Computed values

MgZn4SeTe4 (space group Imm2), +2.4% uniaxial strain along [001], other dimensions held
functional: PBE
mean electron effective mass: 0.09 m_e

Y3GaN4 (space group P3m1), at 8 GPa
functional: PBE
volume: 15 Å³/atom

CsPbBr2Cl (space group P4/mmm), +2% biaxial strain in the (110) plane, other dimensions held
functional: AM05
calculated band gap: 1.7 eV
expt.: unstrained CsPbBr2Cl (phase not stated): band gap = 2.57 eV (polycrystal)

ordered Ga0.2Al0.8As (space group R3m, rhombohedral)
functional: PET-OMat-S (machine-learned potential)
bulk modulus: 65 GPa

Co2V (space group P-3m1, trigonal)
functional: RPBE
net magnetic moment: 0.5 μB/atom

HgIn (space group R-3m, rhombohedral), -2.25% biaxial strain in the (0001) plane, other dimensions held
functional: PBE
mean distance to the nearest neighbour: 3.121 Å
shortest distance from In to its first shell of neighbours: 3.121 Å
longest distance from In to its first shell of neighbours: 3.121 Å

GeO3Zn (space group Pnma, orthorhombic)
functional: PBEsol
formation energy: -1.6 eV/atom

PtGe3Se3Te (space group P4/mmm), +2% uniaxial strain along [110]
functional: PBEsol
energy relative to the unstrained cell: 1.717 meV/atom
uniaxial stress, positive in tension: 1.358 GPa

Cu2O (space group Pn-3m, cubic)
functional: PBE
remark: doubtful
bulk modulus: 107 GPa
expt.: bulk modulus = 110 GPa (cuprite, 300 K, adiabatic)

ordered Mg0.5Zn0.5SiO3 (space group C2/c, monoclinic)
functional: PBEsol
mean electron effective mass: 0.45 m_e

HfO8SiZr2 (space group Amm2, orthorhombic), on the lattice of HfZr2GeO8
functional: r2SCAN+rVV10
calculated smallest direct gap: 4.095 eV

FeSb (space group Cmcm, orthorhombic), -0.5% biaxial strain in the (001) plane
functional: PBEsol
lattice constant a: 3.946 Å
lattice constant b: 6.778 Å
lattice constant c: 4.996 Å
density: 8.830 g/cm³
mean distance to the nearest neighbour: 2.543 Å
shortest distance from Fe to its first shell of neighbours: 2.498 Å
expt.: unstrained FeSb (hexagonal, P63/mmc): density = 8.05 g/cm³ (X-ray diffraction)

GaO3Sc (space group Pm-3m, cubic)
functional: PBE
density of states within about 0.2 eV of the Fermi level: 0.949 states/eV per atom

ordered Hf0.5Zr0.5GeO4 (space group C222, orthorhombic), on the lattice of HfZrMo2O8
functional: HSEsol
calculated smallest direct gap: 4.082 eV

Al3AsSb2 (space group P3m1, trigonal)
functional: PET-OMat-S (machine-learned potential)
volume: 28 Å³/atom

ordered Ge0.25Si0.75O2 (space group C2, monoclinic), -2.4% biaxial strain in the (100) plane
functional: HSE06@PBE
calculated smallest direct gap: 6.754 eV